DFT results

| Compound | Theory | Calculated electronic band gap [eV] | measured |
|---|---|---|---|
| cubic ZrBaO₃ | GW (G₀W₀@LDA) | 4.91 | band gap = 5.3 eV (cubic perovskite) |